{"compound": "Co3Zn2Sn", "space_group": "P-3m1", "method": "PET-OMat-S (machine-learned potential)", "volume [Å³/atom]": 13.0}